First-principles data

One impact of a neutral 50 eV Ar atom on Mo(110) without adsorbates (incidence along the surface normal, lateral distance 0.87 Å to an Mo at the top and 0.84 Å to an Mo 2.1 Å below the top, slab temperature 0 K, at peak projectile force) was studied in DFT (r2SCAN) (remark: not checked against measurements; one trajectory, not a mean), where its system potential energy measured from that of the unperturbed target and the free projectile equals 25.20 eV.